The Nb_Pt defect (4-fold site) in diplatinum silicide (#157) (1 in 18) was studied in PET-OMat-S (machine-learned potential), where its substitutional energy equals 1.2 eV.

The Ti_W defect (site 1 of 4) in CN5Ta2W4 (#156) (6.25% Ti) was studied in r2SCAN meta-GGA, where its unit cell dimension a equals 2.899 angstrom, its c-axis lattice parameter equals 17.12 angstrom, its mean dopant-site bond length (CN = 6) equals 2.203 angstrom and its per-atom volume change ΔV/V0 equals -0.195 %.

The (100) surface of Al2B2Fe3 (#65) (4.3 Å film) was studied in HSE12, where its magnetic moment equals 1.2 Bohr magnetons per atom.

The (10-10) surface of Rh2SnY (#194) (7.7 Å film) was studied in PET-OMAD-S (machine-learned potential), where its surface energy per unit area equals 1.7 J/m2.

Within PET-MAD-S 1.6+D3(BJ) (machine-learned potential), the Cl_Te defect (site 2 of 2) in STe4Zn5 (#8) (1 in 12) is found to have a substitutional energy of -0.1 eV.

The neutral V_Si defect in Al3Mg3RhSi2 (#157) (54-atom cell) was studied in HSEsol (remark: doubtful), where its D(E) averaged from about 0.4 eV below to about 0.4 eV above EF equals 0.258 states/eV per atom.

A neutral Ti-on-V antisite in TiVO3 (R32) (40-atom cell) was studied in TM, where its net spin magnetic moment per cell equals 1 μ_B and its largest local magnetic moment (spin contribution) equals 1.924 μ_B.

Within rMS-RPBEl, C7Hf3NbTa3 (#1) is found to have a D(E) averaged from about 0.4 eV below to about 0.4 eV above EF of 0.268 states/eV per atom.

Within DFT-LDA, Al substituting for Mg in MgWRh6 (P4/mmm) (1 in 4) is found to have a D(E) averaged from about 0.4 eV below to about 0.4 eV above EF of 0.840 states/eV per atom.

Within DFT (PBEsol), the (11-20) surface of Co3PdTi4 (#166) (6.3 Å film) is found to have a D(E) averaged from about 0.2 eV below to about 0.2 eV above EF of 0.853 states/eV per atom, a spin polarisation near the Fermi level of 0.31 % and a largest local magnetic moment (spin contribution) of 0.194 μ_B.

Within SCAN, the (110) surface of dimagnesium carbide (#225) (7.7 Å film) is found to have an EA of 3.6 eV.

Within DFT (PBEsol), the Y_Zr defect in zirconium titanate (#13) (1 in 4) (remark: doubtful: the moment doesn't fit the electron count, so bands are partly filled on this k-mesh) is found to have a net spin magnetic moment per cell of 0.661 μ_B and a largest local magnetic moment (spin contribution) of 0.061 μ_B.